Crystal, Space group, Case, Theory, Remark, Result
"aminated monoclinic HfO2(001), with 3.8 bridging NH2 and 3.8 bridging OH per nm²", -, "N atom (in F2N; bonded to 2 F, and to N of the surface) of reacted NF3 (split into F2N (on N) and F (on Hf)), coverage 0.95 per nm²", HSE06 ΔSCF on r2SCAN+rVV10 geometries, "not checked against measurements; the surface is metastable, as it has a lower form; other products may be lower; less sure, as electrons probably drifted into a level that the hole pulls down", N 1s BE shift from N with 3 bonded F neighbors in NF₃ vapor -4.15 eV
amorphous Ga₂O₃, -, "O atom (bonded to 3 Ga; 2.96 Å from the defect) at interstitial H (charge -1; as a hydroxyl; nearest metals Ga at 2.3 Å, Ga at 2.5 Å, Ga at 2.7 Å, Ga at 2.8 Å and Ga at 3.0 Å)", HSE06 on r2SCAN geometries, such values missed their lab check; a learned potential made the glass; metals trap two of the electrons; includes a lasting rearrangement of the glass, ¹⁷O quadrupolar coupling constant C_Q 5.73 MHz
4H-silicon carbide, -, "Cl–B defect pair (Cl_C–B_Si), 4H polytype, charge -1, spin 1/2, on the hexagonal site of C and the quasi-cubic site of Si, about C1 symmetry, nucleus: B with 3 C at 1.65 Å, part of the defect, 3.91 Å from the atom with the most spin", r2SCAN on HSE06 geometries, in a test radical the isotropic part was over 25% off the all-electron value, isotropic ¹¹B hyperfine coupling constant 1.82 MHz; ¹¹B anisotropic hyperfine constant b (A∥ = a + 2b) 0.37 MHz
Al8SbAs7, F-43m, "interstitial Mo, an ordered alloy", r2SCAN meta-GGA, the spin is unsure; a lower state may be missing, "number of unpaired electrons in the +2 charge state 2; number of unpaired electrons in the +1 charge state 1; number of unpaired electrons in the 0 charge state 0.0; m_loc(Mo), q = +2, PAW-sphere projection 1.41 μ_B; m_loc(Mo), q = +1, PAW-sphere projection 0.70 μ_B"
clean AlN(10-10), -, "reaction SiH4(g) → SiH3* + H* (dissociative adsorption; SiH3 goes to the Al atom and H to the N atom) at two top atoms that face each other across a trough (bare Al and bare N), 1.23 nm² cell", RPBE//r2SCAN+rVV10, r2SCAN+rVV10 missed its lab check on barriers, E_a from the adsorbed state 0.54 eV; relative energy of the transition state (zero = separated reactants) 0.51 eV; reverse reaction barrier 1.55 eV
hydroxylated monoclinic ZrO₂(1̄11) surface (4.5 bridging OH/nm²), -, "Hf atom (bonded to 4 I, and to 2 O of the surface) of intact adsorbed HfI4, coverage = 0.75/nm2", PBEsol ΔSCF on r2SCAN+rVV10 geometries, "its lab check passed, but had no case like this; its calibration, in a metal, may not carry over; a bond of the surface opens; less sure for a transition metal in a compound", BE(Hf 4f7/2) relative to E_vac of the surface prior to adsorption (single-line experimental calibration) 20.97 eV
niobium arsenide (NbAs), I4₁md, "free-standing (112) slab, 0.68 nm thick,, 6-atomic-layer slab with inequivalent surfaces, ordered N overlayer adsorbed on the Nb-terminated top at a coverage of 3.2 atoms nm⁻², current in the [111̄] direction at 300 K", PBEsol + non-self-consistent spin-orbit coupling on rescaled r2SCAN geometries, not checked against measurements; functionals differ widely on its moments, "width-normalised Sharvin conductance G_Sh/W 2.27 G₀/nm; conductance per unit cross-section in the ballistic limit 0.261 ×10¹⁵ S/m²; ballistic G/A as a fraction of the bulk value 9.12; relative conductivity σ/σ_bulk (constant-τ approximation, same τ for both) 5.26"
step H₂O* → OH* + H* on hfac-precovered Rh(111) (1.3 hfac/nm²), -, "1.57 nm² cell, hfac: hexafluoroacetylacetonate", optB88-vdW//rev-vdW-DF2, the same calculation in rev-vdW-DF2 missed its lab check on clean surfaces' barriers, "E_TS − E_IS, with the adsorbed reactant as initial state 1.33 eV; reverse reaction barrier with respect to separately adsorbed products 0.91 eV"
GaN (101̄0) face with all top gallium sites singly occupied by NH₂ and all top nitrogen sites singly occupied by hydrogen, -, "surface N atom (bonded to 2 H and Ga, and to Hf of the adsorbate; donating an H bond to N; 0.1 Å above the adsorbate-free surface's top heavy atom) beside the adsorbed product of the step N-H* + Hf(NMe2)4 → N-Hf(NMe2)3* + HNMe2, coverage = 1.01/nm2", r2SCAN on r2SCAN+rVV10 geometries, the product may have lower forms, Bader atomic charge q(N) in the electronic ground state -1.40 e; q_Bader(N) with the core hole (hole charge included) -1.35 e
amorphous In-Ga-Zn-O (In:Ga:Zn = 2:3:1), -, "Ga atom (bonded to 4 O at 1.84 to 1.88 Å), quenched structure 8, no defects", HSE06 on r2SCAN geometries, such values missed their lab check; a learned potential made the glass, quadrupole interaction constant C_Q of the ⁷¹Ga nucleus 11.5 MHz
homogeneous gas-phase protolytic reaction between Ga(CH₃)₃ and H₂O₂ producing Ga(CH₃)₂(OOH) and CH₄, -, -, ωB97X-D3(BJ), -, "reaction entropy ΔS_r (298 K, 1 bar) -15.6 J/(mol K)"
amorphous In-Ga-Zn-O (In:Ga:Zn = 1:1:4), -, "O atom (of a hydroxyl; neighbours Zn at 2.05 Å (which has 4 O), Zn at 2.08 Å (4 O), In at 2.48 Å (5 O); H at 0.968 Å; 0.97 Å from the defect) at an O vacancy holding two H (charge +2; as one H on metal and a hydroxyl; the missing O was bonded to 1 In, 1 Ga and 2 Zn; nearest metals Ga at 1.9 Å, Zn at 2.0 Å, In at 2.6 Å, Ga at 3.3 Å and Zn at 3.5 Å)", r2SCAN meta-GGA, "not checked against measurements; a learned potential made the glass; the structure isn't a minimum in HSE06; without the cell's charged background, about 0.2 eV higher per unit of positive charge; with the core hole its sign may differ", "initial-state O 1s core-level binding energy shift relative to the O average in the defect-free film 1.23 eV; O 1s binding energy shift without final-state effects, relative to the same atom in the absence of the defect 1.35 eV"
Al, Fm-3m, "randomly placed F atoms on Al sites, 12.0 per 100 lattice sites", DFT (PBEsol), the lattice partly rebuilt itself on relaxing, closest F···F contact 2.29 Å; shortest F–Al distance 1.78 Å; closest Al···Al contact 2.61 Å
cubic scandia, -, "substitutional N impurity at the O site, μ_tot(q = +3) = 2 μB, μ_tot(q = +2) = 1 μB", DD-r2SCAN, one charge is never the lowest (negative U); such values missed their lab check, full width at half maximum of the emission band at 0 K for electron capture at charge +3 0.68 eV
Cl-terminated Si(100)-(2×1) (one Cl per dimer atom), -, "surface Cl atom (bonded to Si of the adsorbate; 1.7 Å above the adsorbate-free surface's top heavy atom) beside reacted SiF2 (turned into ClF2Si (with Cl from the slab, on Si)), coverage = 0.85/nm2", r2SCAN on r2SCAN+rVV10 geometries, other products may be lower, Bader atomic charge q(Cl) in the electronic ground state -0.73 e; q_Bader(Cl) with the core hole (hole charge included) 0.04 e
gaseous Co(CH2CHCH2)(C2H5)I(CO)2, -, -, ωB97X-D3(BJ), -, permanent dipole moment 5.15 D